Crystal  Symmetry  System  Functional  Result
Ti5Ag3  P4/mmm, #123  -  PBEsol  formation energy from the elements -0.05 eV atom⁻¹
Co5Ni3Pt2  Amm2, #38  -  r2SCAN  longest Ni bond length in the first coordination shell 2.673 Å
Al2SeSCl2  Pm  +2.4% uniaxial strain along [010]  PET-OMAD-S+D3(BJ) (machine-learned potential)  average volume per atom 23.5 Å3/atom
Cs2MnBr4  I4/mmm, #139  fixed Cs2MnCl4 cell  LDA  density of states N(E) averaged over approximately EF ± 0.2 eV 0.084 states/eV per atom; near-EF spin polarization -32.59 %; largest atomic spin magnetic moment 4.168 μ_B
PbNb6Se16  Amm2, #38  -  r2SCAN  average volume per atom 26.5 Å3/atom
Hf2Pt6B  Fm-3m, #225  -  SevenNet-l3i5 (machine-learned potential)  average volume per atom 15.6 Å3/atom
Sc2SSe2  Immm, #71  -  TASK  effective mass of electrons 0.53 m0
BaSrZnBi2  Cmc21, #36  -  r2SCAN  density ρ 6.569 g/cm3; average nearest-neighbour interatomic distance 3.104 Å; lattice parameter along the a axis 4.852 Å; cell parameter along the b axis 18.54 Å; c lattice constant 7.960 Å; average nearest-neighbor distance at the 7-coordinate Sr site 3.366 Å